{"compound": "MoNa4N2O2", "space_group": "P-1, triclinic", "system": "fluorine on the oxygen site (4-fold site), 1 out of 8", "method": "r2SCAN+D3(BJ)-ATM", "net spin magnetisation per cell [μ_B]": 1}
{"compound": "L12 Pd3Fe", "system": "ruthenium on the palladium site, 1 out of 24", "method": "DFT (r2SCAN)", "remark": "doubtful", "net spin magnetisation per cell [μ_B]": 36.54}
{"compound": "Ba2TiO4", "space_group": "P21/c", "system": "Br substituting for O (site 1 of 4), 1 in 16", "method": "DFT (r2SCAN)", "net spin magnetisation per cell [μ_B]": 1, "maximum site-projected spin moment [μ_B]": 0.410}
{"compound": "Bi2Mn2Ba", "space_group": "I4/mmm, tetragonal", "system": "selenium on the bismuth site, 1 out of 10", "method": "hybrid DFT (HSE06)", "remark": "not the ground state", "net spin magnetisation per cell [μ_B]": 48.38, "maximum site-projected spin moment [μ_B]": 4.478}
{"compound": "M-type TaGdO4", "space_group": "C2/c, monoclinic", "system": "zirconium on the gadolinium site, 1 out of 4", "method": "PBEsol+U", "remark": "doubtful", "net spin magnetisation per cell [μ_B]": 21.65, "maximum site-projected spin moment [μ_B]": 6.853}
{"compound": "NaBaBO3", "space_group": "C2/m", "system": "H substituting for O (site 1 of 2), 1 in 24", "method": "DFT (PBEsol)", "net spin magnetisation per cell [μ_B]": 1, "maximum site-projected spin moment [μ_B]": 0.064}
{"compound": "ordered InP0.25As0.75", "space_group": "P2221, orthorhombic", "system": "silicon on the arsenic site (site 3 of 3), 1 out of 12", "method": "hybrid DFT (HSE06)", "remark": "doubtful", "net spin magnetisation per cell [μ_B]": 0.999}
{"compound": "α-Si3N4", "system": "lithium on the silicon site (site 1 of 2), 1 out of 24", "method": "DFT (PBEsol)", "remark": "doubtful: the cell isn't fully relaxed", "net spin magnetisation per cell [μ_B]": 2.463, "maximum site-projected spin moment [μ_B]": 0.491}